Within r2SCAN with independent particles and HSE06's gap, at long wavelengths, TlNdSe<sub>2</sub> in R-3m (gap: HSE06, wavelength: 589, thickness: 500) is found to have a zero-frequency IPA refractive index n(0) of 2.72 and a static birefringence Δn (IPA) of 0.031. Within r2SCAN+rVV10 with independent particles and HSE06's gap, at long wavelengths, trechmannite (AgAsS<sub>2</sub>) (gap: HSE06, wavelength: 589, thickness: 500) is found to have a zero-frequency IPA refractive index n(0) of 2.85 and a static birefringence Δn (IPA) of 0.345. In the lab, it shows a refractive index of 2.6 (trechmannite, at 671 nm, lithium light) and a size of the birefringence of 0.05 (trechmannite, at 589 nm).